Simulation summary

[mBEEF] Zr2MnZn (P4/mmm): formation energy = -0.1 eV atom⁻¹
[PET-MAD-S 1.6 (machine-learned potential)] In2Ga3P4Sb (R3m, #160), under uniaxial strain of -3% in the [11-20] direction: mean atomic volume = 24 Å³/atom
[GFN1-xTB (tight binding)] PbNb6S16 (Amm2), at 2 GPa (remark: doubtful: it relaxed to a cell whose proportions differ from the given one's by over 8%): electronic density of states near the Fermi level (within about 0.4 eV) = 0.754 states/eV per atom
[PET-OMAD-S (machine-learned potential)] Zr4CdC3 (P63/mmc, #194): modulus of rigidity (Hill average) = 69.59 GPa, VRH-averaged elastic modulus E = 176.3 GPa, elastic modulus C11 = 266.4 GPa, elastic modulus C12 = 82.96 GPa, elastic modulus C13 = 65.27 GPa, elastic modulus C33 = 193.2 GPa
[r2SCAN+D3(BJ)] C9H3BCl4F2N2 (P-1, #2) (remark: doubtful): electron band mass = 3.09 m_e
[HSEsol] SrY2S3 (Immm, #71): calculated VBM–CBM gap = 0.0 eV
[HSE03] Nb4W5 (I4/mmm): electronic density of states near the Fermi level (within about 0.2 eV) = 0.544 states/eV per atom
[SevenNet-l3i5 (machine-learned potential)] Co2RuNi2Al5 (P4mm, #99), under uniaxial strain of -3% in the [001] direction: E_strained − E_unstrained = 4.974 meV per atom, stress along the uniaxial loading direction (positive for tension) = -4.500 GPa
[revPBE0] C6H5N3OSe (P21, #4), P = 6 GPa: calculated VBM–CBM gap = 3.6 eV
[PBEsol] LiNbO3-type zinc metatitanate: elastic modulus C33 = 257.7 GPa, elastic modulus C44 = 65.57 GPa, Voigt-Reuss-Hill Poisson ratio ν_VRH = 0.329, longitudinal wave speed c_L in a polycrystal = 7.449 km/s, speed of sound (shear waves, polycrystal) = 3.763 km/s, θ_D from elastic constants = 578.7 K
[LDA] Ca2PbO3 (P-3m1): lowest optical phonon frequency at Γ (imaginary shown as negative) = 67.74 1/cm
[r²SCAN] W4Ta3Mo9 (Pm-3m, #221), +2.4% equibiaxial strain in (110): electronic density of states near the Fermi level (within about 0.4 eV) = 0.445 states/eV per atom, E_strained − E_unstrained = 22.75 meV per atom, mean biaxial stress (tension positive) = 9.630 GPa
[SevenNet-l3i5+D3(BJ) (machine-learned potential)] Cs2ZrI3Cl3 (Fmm2, #42): formation energy = -1.8 eV atom⁻¹
[PBEsol] CsInS2 (R-3m, #166): electron band mass = 0.20 m_e
[rev-vdW-DF2] Mo3WTe8 (Imm2), -2.4% uniaxial strain along [100] (remark: doubtful): hole effective mass (harmonic mean over directions) = 0.663 m_e
[optB88-vdW] GeBiSbTe4, sheet: E_vac − E_VBM = 5.2 eV